With GGA-PBEsol, we obtain for the point defect Yᵢ (q = 0) in hcp Y (36 atoms per supercell, pure elements as reference) a formation enthalpy of 2.57 eV.
Calculations on a neutral Ti-on-Si antisite in TiGeSi2O8 [Immm] (36-atom cell, from the pure elements) with GGA-PBEsol yield a formation enthalpy of -0.84 eV.
Calculations on the point defect Cu_Al (q = 0) in AgAl₂CuO₄ [P-6m2, no. 187] (32 atoms per supercell, pure elements as reference) with PET-OMat-S (machine-learned potential) yield a formation enthalpy of 6.39 eV.
Calculations on a neutral Se vacancy (next to 1 Ga) in a sheet of In2GaSe4 (28-atom cell, from the pure elements) with GGA-PBEsol yield a formation enthalpy of 0.60 eV.
Calculations on the point defect V_Te (q = 0) (site 4 of 6) in Cd₂Te₃Zn [P3m1, no. 156] (36 atoms per supercell, pure elements as reference) with GGA-PBE yield a formation enthalpy of 2.44 eV.
With rev-vdW-DF2, we obtain for the point defect Oᵢ (q = 0) in ordered W₀.₅Mo₀.₅Se₀.₅Te₁.₅ [P3m1, no. 156] (24 atoms per supercell, pure elements as reference) a formation enthalpy of -0.88 eV.
Calculations on the point defect V_S (q = 0) (site 1 of 4) in ordered Mg₀.₂₅Zn₀.₇₅S [P3m1, no. 156] (32 atoms per supercell, pure elements as reference) with revPBE (remark: doubtful: it includes the strain energy of another functional's geometry) yield a formation enthalpy of 3.58 eV.
With GGA-PBEsol, we obtain for the point defect Srᵢ (q = 0) in alpha-NaFeO2-type HfN₂Sr (28 atoms per supercell, pure elements as reference) a formation enthalpy of 8.11 eV.
With r²SCAN, we obtain for the point defect Teᵢ (q = 0) in ordered Mg₀.₂₅Cd₀.₇₅Se₀.₅Te₀.₅ [Pm, no. 6] (32 atoms per supercell, pure elements as reference) (remark: doubtful: it includes the strain energy of another functional's geometry) a formation enthalpy of 1.86 eV.
With PET-OMat-S+D3(BJ) (machine-learned potential), we obtain for the point defect V_S (q = 0) (site 5 of 5) in a sheet of S₅SeW₃ (27 atoms per supercell, pure elements as reference) a formation enthalpy of 3.46 eV.
With r²SCAN, we obtain for the point defect C_Si (q = 0) (site 1 of 3) in moissanite-6H (CSi) (48-atom host supercell, C-rich regime) (remark: doubtful: it includes the strain energy of another functional's geometry) a formation enthalpy of 3.43 eV.
With MACE-MPA-0 (machine-learned potential), we obtain for the point defect Si_Ge (q = 0) (site 3 of 4) in ordered Ge₀.₈Si₀.₂ [C2/m, no. 12] (30-atom host supercell, Si-rich regime) a formation enthalpy of 0.04 eV.